BaIn₂P₂ (P6₃/mmc) was studied in PBEsol, where its lowest Γ-point phonon frequency excluding acoustic modes (imaginary reported as negative) equals 32.52 cm⁻¹.

Mg3Cd2O5 (I4/mmm) was studied in vdW-DF-cx, where its V/N equals 11.4 Å3/atom.

Ti₃C₂Ge (P6₃/mmc) was studied in PET-MAD-S 1.6 (machine-learned potential), where its V/N equals 12.3 Å3/atom.

AlWCo₆ (P4/mmm) was studied in LDA, where its density of electronic states g(E) within roughly 0.2 eV on either side of the Fermi level equals 1.197 states/eV per atom, its spin polarization near the Fermi level equals -16.34 % and its highest spin moment of any atom equals 0.337 Bohr magnetons.